Al2SbAs (I-42d), (102) surface
functional: the study of adsorption in HSE06+D4 (starting from r²SCAN's structures)
adsorption energy ΔE_O calculated with HSE06+D4: 0.06 eV
adsorption energy ΔE_S calculated with HSE06+D4: -0.57 eV
HSE06-D4 adsorption energy of O relative to that of S: 0.632 eV

GaInAsP (No. 160), (11-20) face
functional: the study of adsorption in HSE06+D4 (starting from r²SCAN+rVV10's structures)
adsorption energy ΔE_O calculated with HSE06+D4: 0.53 eV
adsorption energy ΔE_S calculated with HSE06+D4: -0.38 eV
HSE06-D4 adsorption energy of O relative to that of S: 0.908 eV

Ta3HfC4 (No. 166), (01-18) face
functional: the study of adsorption in HSE06+D4 (starting from r²SCAN's structures)
adsorption energy ΔE_O calculated with HSE06+D4: -0.16 eV

LaAs2P3 (P21/m), (100) surface
functional: the study of adsorption in HSE06+D4 (starting from r²SCAN+rVV10's structures)
adsorption energy ΔE_O calculated with HSE06+D4: -0.19 eV
adsorption energy ΔE_S calculated with HSE06+D4: -0.64 eV
HSE06-D4 adsorption energy of O relative to that of S: 0.443 eV

CuNi4Nd (No. 65), (010) face
functional: the study of adsorption in HSE06+D4 (starting from r²SCAN's structures)
adsorption energy ΔE_O calculated with HSE06+D4: -1.86 eV

Pd7Se2 (No. 14), (012) face
functional: the study of adsorption in HSE06+D4 (starting from r²SCAN's structures)
adsorption energy ΔE_O calculated with HSE06+D4: 2.01 eV

NiW2B2 (No. 71), (112) face
functional: the study of adsorption in HSE06+D4 (starting from r²SCAN's structures)
adsorption energy ΔE_O calculated with HSE06+D4: -1.41 eV

AuRhNb6 (No. 200), (100) face
functional: the study of adsorption in HSE06+D4 (starting from r²SCAN's structures)
adsorption energy ΔE_O calculated with HSE06+D4: -2.28 eV

GaNb4C2 (No. 194), (0001) face
functional: the study of adsorption in HSE06+D4 (starting from r²SCAN's structures)
adsorption energy ΔE_O calculated with HSE06+D4: -2.818 eV

AgHf2N (No. 194), (0001) face
functional: the study of adsorption in HSE06+D4 (starting from r²SCAN's structures)
adsorption energy ΔE_O calculated with HSE06+D4: -3.37 eV
adsorption energy ΔE_S calculated with HSE06+D4: -3.86 eV
HSE06-D4 adsorption energy of O relative to that of S: 0.49 eV

Ta5Nb2W5 (C2/m), (001) surface, slab: large
functional: the study of adsorption in HSE06+D4 (starting from r²SCAN's structures)
remark: on one of two sides that nearly tie
adsorption energy ΔE_O calculated with HSE06+D4: -2.341 eV

ScBiS3 (No. 11), (001) face
functional: the study of adsorption in HSE06+D4 (starting from r²SCAN+rVV10's structures)
adsorption energy ΔE_O calculated with HSE06+D4: 2.24 eV

AlWB MAB phase, (010) face
functional: the study of adsorption in HSE06+D4 (starting from r²SCAN's structures)
adsorption energy ΔE_O calculated with HSE06+D4: -1.62 eV

C54 TiSi2 (No. 70), (111) face
functional: the study of adsorption in HSE06+D4 (starting from r²SCAN's structures)
adsorption energy ΔE_O calculated with HSE06+D4: -0.83 eV

AuP (Imma), (121) surface
functional: the study of adsorption in HSE06+D4 (starting from r²SCAN's structures)
adsorption energy ΔE_O calculated with HSE06+D4: 0.87 eV
adsorption energy ΔE_S calculated with HSE06+D4: -0.18 eV
HSE06-D4 adsorption energy of O relative to that of S: 1.054 eV

ordered SiTe0.75Se0.25 (No. 13), (010) face
functional: the study of adsorption in HSE06+D4 (starting from r²SCAN+rVV10's structures)
adsorption energy ΔE_O calculated with HSE06+D4: -0.05 eV
adsorption energy ΔE_S calculated with HSE06+D4: -0.81 eV
HSE06-D4 adsorption energy of O relative to that of S: 0.764 eV